According to r²SCAN, Sc4TaNb3O16 (Pmm2) has a static relative permittivity of 80.2.
According to linear response in r2SCAN, Tm3S4 (Cmmm) has a λep of 0.26.
According to Boltzmann equation in r2SCAN, MgF2 (Pa-3) has a Wigner coherence term as a fraction of the total lattice thermal conductivity at 300 K (r2SCAN, Boltzmann transport) of 9.00 %, a κL anisotropy (max/min) at 300 K from the r²SCAN phonon BTE of 1.00, a lattice thermal conductivity along the least conductive direction at 300 K (BTE, r2SCAN) of 9.76 W m⁻¹ K⁻¹, a mean phonon Γ/ω at 300 K (r2SCAN BTE) of 1.70 % and an orientationally averaged κ_lat at 300 K from r2SCAN of 9.8 W m⁻¹ K⁻¹. As measured, MgF2 (P42/mnm) has a thermal conductivity of 15 W/(m K) (293 K).
At the HSEsol level, NaAg3Sc4S8 (R-3m) shows a computed electronic band gap of 2.14 eV.
According to r²SCAN, Zn3Ta2N3 (R-3m) has a width of the spectral range with hyperbolic behavior of 0.00 eV, a C* value in CIELAB colour space of 8, a L* of 70, a color coordinate a* of -7, a colour coordinate b* of 3 and a minimum ħω_p over polarizations of 2.72 eV.
According to r²SCAN, Ca6CBi2 (Fm-3m) has a magnetic moment of 0.00 Bohr magnetons per atom.
At the r2SCAN, with independent particles level, monoclinic Co4Al13 (C2/m) shows a thin-film extinction coefficient (k) at λ = 193 nm of 2.64, a film n at 193 nm of 0.99 and a thickness for OD 3 at 193 nm of 42 nm.
According to r2SCAN+rVV10, NaLiPbSnBi6 (R3m) has an atomic volume of 31.5 A^3/atom.
At the r2SCAN+rVV10 level, Sr3SbO (Pm-3m) shows a minimum ħω_p over polarizations of 3.57 eV, a principal plasma energy ratio ħω_p,mid/ħω_p,max of 1, a planar-surface αs of 58 %, a daylight transmittance at a film thickness of 10 nm of 93 %, a Q_LSP (−ε′/ε″) at 633 nm of 0.00 and a R(633 nm) of 9 %.
According to r²SCAN, the (11-20) facet of In2Se3 (R3m) has an E_surf of 0.39 J/m^2.
At the r2SCAN+rVV10 level, ZnSb2 (P21/c) shows a shear modulus G of 24 GPa and an elastic modulus (E) of 62 GPa.
At the r²SCAN level, WC-type RuB shows a D_calc of 9.24 g/cm3, a formation energy ΔEcp relative to the most competing phases of -58 meV atom⁻¹, a cohesive energy per atom of 6.60 eV atom⁻¹ and a N(EF) of 0.25 per eV per atom.